HSE run on amorphous InGaZnO₄ containing an O_i defect, peroxo site (q = 0 geometry), O(1)–In 2.16/2.40 Å, O(2)–Ga 1.86 Å, O(2)–In 2.24 Å (remark: a learned potential made the glass; not checked against measurements, and a related check on crystals missed; the RPA puts such levels lower in energy; one site in one model) finished: transition level ε(0/-2) measured down from the CBM = 1.27 eV
RPBE-D3(0) on r2SCAN+rVV10 geometries run on single helium atom on a pristine suspended single-layer 1H-WSe₂ membrane, in its well within the opening finished: size of the largest atomic moment that opposes the main one (in its PAW sphere) = 0.44 μB, size of the largest atomic moment (in its PAW sphere) = 0.44 μB
ωB97M-V//ωB97X-D3(BJ) run on gas-phase dissociation Si(NH2)(OMe)3⁺ → Si(NH2)(OMe)2 + OCH3⁺ (rearranged) (remark: not checked against measurements) finished: dissociation energy (T = 0 K) = 3.48 eV
vdW-DF2 run on NH adsorbed on TiN(111), with a full layer of NH in the places of the next N, molecularly adsorbed at 1.08 per nm² (remark: not checked against measurements; an idealized termination; a bond of the surface opens) finished: adsorption energy (negative if bound) = -3.43 eV
LAK + Boltzmann transport run on Pt-terminated I4/mmm Pt2Si(101) with a flat, clean surface, cut with its top layer 0.82 Å above the next (Si) layer, primitive surface cell (remark: the same calculation in r2SCAN missed its lab check on pure metals) finished: non-specularity 1 − p of electron scattering (0 if specular) = 0.727, surface-scattering contribution to the resistivity–thickness product per surface, thick-film limit, averaged over current directions = 18.84 μΩ cm nm, thickness-normalized surface resistivity contribution, Δρ·t per surface, thick film, [010] current direction = 16.95 μΩ cm nm, thickness-normalized surface resistivity contribution, Δρ·t per surface, thick film, [10-1] current direction = 20.77 μΩ cm nm, fraction of drift momentum lost in electron scattering, 1 - p, before relaxation (0 if specular) = 0.684, dρ/d(1/t) per surface in the thick-film limit for specularity parameter p = 0 = 25.92 μΩ cm nm
r2SCAN+rVV10//rev-vdW-DF2 run on reaction Ru(dmbd)(CO)3* → Ru(CO)3* + dmbd* on Ru/Si-terminated CsCl-type RuSi(110), dmbd: 2,3-dimethylbutadiene (remark: this method puts whole depositions too far uphill) finished: ΔE_rxn (species adsorbed separately) = -1.83 eV
PBE0-D3(BJ)//ωB97X-D3(BJ) run on gas-phase dissociative electron attachment e⁻ + InMe(dmae) → InMe⁻ + dmae, dmae: 2-dimethylaminoethoxo (remark: not checked against measurements) finished: 0 K thermochemical threshold energy = 2.00 eV
HISS run on zinc-blende GaAs (space group F-43m), Ti on Ga's site, net spin 0 μB at charge +1 and 1 μB at charge 0 (remark: such values missed their lab check) finished: vertical optical emission energy, conduction band to defect, charge +1 before capture = 1.48 eV, vertical optical ionization energy, hole to the valence band, initial charge state +1 = 0.24 eV